{"formula": "θ-TaN(0001), with a full layer of NH in the places of the next N", "case": "butanethiol adsorbed, slab cell with a surface area of 0.89 nm²", "xc": "transition-state theory on r²SCAN+rVV10", "remark": "not checked against measurements; a structure isn't fully relaxed", "Arrhenius activation energy of molecular desorption at 250 °C [eV]": 0.52, "log10(ν_des / s⁻¹) for desorption of the intact molecule at 250 °C": 17.2, "150 °C rate constant for desorption as the intact molecule, as log10(k/s⁻¹)": 10.9, "250 °C rate constant for desorption as the intact molecule, as log10(k/s⁻¹)": 12.1, "350 °C rate constant for desorption as the intact molecule, as log10(k/s⁻¹)": 12.9}
{"formula": "TiAlN2", "sg": "I41/amd, no. 141", "case": "interstitial Na (Na_i) diffusion, ordered alloy", "xc": "PBEsol on r²SCAN geometries", "remark": "not checked against measurements; a lower, disordered structure isn't counted", "energy barrier for migration parallel to [001] [eV]": 1.12, "E_m (3D) [eV]": 1.32, "dissolution energy of Na at the rate-limiting saddle point (reference: bulk sodium) [eV]": 10.53, "true interstitial energy above the ground-state configuration on a host lattice site [eV]": 0.94, "direct interstitial hopping barrier (no intermediate substitutional configuration) [eV]": 0.18}
{"formula": "a-MgSiO3", "case": "reaction Mg-O + H2O → Mg-OH + H-O of one molecule with one Mg-O bond, at one 3.04 Å bond picked as typical, with the attacked Mg bonded to 5 O, and the leaving O to 2 Si at angles of 77° and 149° to the bond, at the transition state", "xc": "r²SCAN+rVV10", "remark": "a learned potential made the glass; other bonds change too; the attacked bond doesn't fully break", "imaginary normal-mode frequency with the remainder of the glass matrix immobilized [cm^-1]": 270, "internuclear distance r between the attacked magnesium and the leaving oxygen [Å]": 3.11, "Mg(attacked)–O(molecule) distance [Å]": 2.00, "O(molecule)–H(transferred) distance [Å]": 2.40, "distance of the transferred hydrogen atom from the leaving oxygen atom [Å]": 0.99}
{"formula": "interstitial O in amorphous In-Ga-Zn oxide (In:Ga:Zn = 2:1:1)", "case": "at a site where it rests at charge 0 as a peroxide ion, with O bonded to Ga at 2.05 Å, In at 2.49 Å, In at 2.60 Å, and O bonded to In at 2.15 Å, In at 2.21 Å, Fermi level at the conduction band minimum, against ½O2", "xc": "HSE06 (relaxed in HSE06)", "remark": "a learned potential made the glass; not checked against measurements, and a related check on crystals missed; one site in one model", "formation energy at charge -2 [eV]": -0.80}